| Crystal | Space group | Functional | Result |
|---|---|---|---|
| Mg5STe4 | I-4m2 | MACE-MPA-0 (machine-learned potential) | bulk modulus K 41 GPa |
| BaHOBr | P3m1 | AFQMC | cohesive energy of the solid 4.315 eV/atom |